Calculated properties

HSE06 predicts that In on a lattice site (InC) in carbon (Fd-3m) (charge +1, spin 1, about C3v symmetry, nucleus: C with 4 C at 1.48 to 1.56 Å, 1.48 Å from the atom with the most spin, mean of 3 alike) has a smallest-magnitude principal component of the carbon-13 HFC tensor of -5.50 MHz, a principal ¹³C hyperfine coupling constant of intermediate magnitude of -8.64 MHz, an A(¹³C) principal value (largest in magnitude) of -8.93 MHz and a core-polarization contribution to the ¹³C isotropic hyperfine coupling constant of -0.08 MHz.

HSE06 gives a B atom occupying a C lattice site next to a P atom occupying a Si lattice site (BC–PSi) in 3C-carborundum (3C polytype, charge +1, spin 1/2, about Cs symmetry, nucleus: C with 4 Si at 1.88 to 1.89 Å, 3.08 Å from the atom with the most spin, mean of 2 alike) (remark: probably depends on the cell's size) a smallest-magnitude principal component of the carbon-13 HFC tensor of -0.02 MHz, a principal ¹³C hyperfine coupling constant of intermediate magnitude of -0.43 MHz, an A(¹³C) principal value (largest in magnitude) of 7.13 MHz and a core-polarization contribution to the ¹³C isotropic hyperfine coupling constant of -2.72 MHz.